La2PdPt (Amm2, No. 38) was studied in HSEsol, where its average DOS within approximately ±0.2 eV of the Fermi level equals 0.631 states/eV per atom and its mean magnitude of the group velocity on the Fermi surface equals 5.665 10⁵ m/s. beta-MoNi4 (+3% biaxial strain in (001), no Poisson relaxation) was studied in AM05, where its average DOS within approximately ±0.2 eV of the Fermi level equals 1.091 states/eV per atom. Within mBEEF, AlIn2Se2P2 (C2/m, No. 12) is found to have an average DOS within approximately ±0.2 eV of the Fermi level of 0.301 states/eV per atom. Within GGA-PBEsol, ZrPt2 (I4/mmm) is found to have an average DOS within approximately ±0.2 eV of the Fermi level of 0.606 states/eV per atom, a mean magnitude of the group velocity on the Fermi surface of 3.636 10⁵ m/s, an arithmetic mean of the Voigt and Reuss shear moduli of 45.81 GPa, an isotropic Young's modulus in the Voigt–Reuss–Hill (VRH) scheme of 128.0 GPa, an elastic constant C11 of 231.8 GPa and an elastic constant C12 of 221.2 GPa.